Simulation summary

| Compound | Space group | Theory | Reflectivity at 450 nm [%] | Reflectivity at 550 nm [%] | Reflectivity at 633 nm [%] | Reflectivity at 650 nm [%] |
|---|---|---|---|---|---|---|
| Al1 Si1 W6 | Pm-3 | r2SCAN | 57 | 57 | 55 | 55 |
| Te2 Zr1 | C2/m | r²SCAN+rVV10 | 44 | 44 | 40 | 39 |
| Ga2 Mg1 Pt9 | P4/mmm | r2SCAN | 65 | 63 | 58 | 56 |
| Ge2 Ir1 Ru1 Sr1 | I-4m2 | r2SCAN | 40 | 41 | 45 | 45 |